Calculated properties

r2SCAN+rVV10 predicts that the indium zirconium niobium sulfide In2ZrNb2S6 (R32, No. 155) has a volume of 22.4 Å³ per atom.

r2SCAN+U predicts that the (10-14) surface of ilmenite NiTiO3 (R-3) (ending in O over 2 O) has a filled surface states above valence top of 0.17 eV, an empty surface states below conduction bottom of 0.17 eV and a tensile surface stress averaged over directions of 1.7 N/m.

RPA+ on r2SCAN's orbitals gives La migration by the interstitial mechanism in Si (diamond-cubic, charge +3) (remark: At the highest saddle the closed shell isn't the lowest electronic state; If the spin changes on the way, to 2 unpaired electrons, the barrier in r2SCAN could be as low as 0.94 eV; If the spin changes on the way, to 2 unpaired electrons, the barrier in HSE06 could be as low as 1.17 eV; r2SCAN's gap at that k-point is only 0.23 eV in one structure, and the RPA is unsure at small gaps) a migration barrier (in all three dimensions) of 1.04 eV.

r2SCAN with HSE06 band edges gives a Mg atom occupying an Y lattice site (MgY) in yttrium gallium sulfide Y3GaS6 (Cmc21, No. 36) (site 8b at 0.18 0.4 0.09, in the growth that favours it most) a formation energy with Fermi level in mid gap of 0.45 eV.

hybrid DFT (HSE06) gives a (100)-oriented surface of strontium hafnium oxide Sr6HfO8 (Fm-3m, No. 225) (terminated by Sr2HfO4 over O, from the bulk band edges) an electron affinity of 0.12 eV.

hybrid DFT (HSE06) predicts that Sr vacancy migration in tetragonal strontium titanate (charge state -2) (remark: In 80 sites r2SCAN's value is 4.21 eV, so it may not be converged with the cell's size; r2SCAN's value in the smaller cell, where this and the later corrections are taken, differs from the larger cell's by 0.23 eV; not checked against measurements) has a migration barrier (one hop, over the shortest distance, 3.90 Å) of 3.79 eV.

DFT (r2SCAN) gives NaCl-type thulium arsenide(111) surface (terminated by a half-occupied layer of Tm over As) a tensile surface stress averaged over directions of -1.1 N/m.

DFT (r2SCAN) predicts that rhombohedral Al8Mn5(11-20) surface (terminated by 2 Al over Mn2Al2) has a moment within spheres of topmost atoms (Mn) of 3.80 μB.

r2SCAN with HSE06 band edges predicts that a Ru atom occupying a Ti lattice site (RuTi) in Pb2ZrTiO6 (PZT 50/50) (R3m, No. 160) (in the growth that favours it most) has a formation energy with Fermi level at valence band top (charge +4) of -2.54 eV, a formation energy with Fermi level at valence band top (charge +3) of -2.22 eV, a formation energy with Fermi level at valence band top (charge +2) of -1.80 eV, a formation energy with Fermi level at valence band top (charge +1) of -1.36 eV, a formation energy with Fermi level at valence band top (charge 0) of 0.49 eV and a formation energy with Fermi level at valence band top (charge -1) of 2.78 eV.

DFT (r2SCAN) gives a small electron polaron in Ag10Si3S11 (P-1, No. 2) (remark: no self-trapped carrier was found) a trapping energy of 0.00 eV.

hybrid DFT (HSE06) gives CdCu2SiSeS3(111) surface (Cm, No. 8) (terminated by S over Si, from the bulk band edges) an ionization energy of 5.95 eV.

hybrid DFT (HSE06) predicts that SrMn2P2O8(100) surface (P-1, No. 2) (terminated by Sr over Mn, from the bulk band edges) has an electron affinity of 1.15 eV.